First-principles data

## amorphous InGaZnO4 (cooled at 270 K/ps), O atom (bonded to 1 In and 2 Ga; to 2 In and 1 Ga without the defect; 2.38 Å from the defect) at an O vacancy (charge +2; the missing O was bonded to 1 In and 2 Ga; nearest metals Ga at 1.6 Å, Ga at 2.1 Å, In at 2.3 Å, In at 3.3 Å and Zn at 3.6 Å)
HSE06 on r2SCAN geometries results
remark: such values missed their lab check; a learned potential made the glass; includes a lasting rearrangement of the glass
¹⁷O QCC (C_Q): 4.35 MHz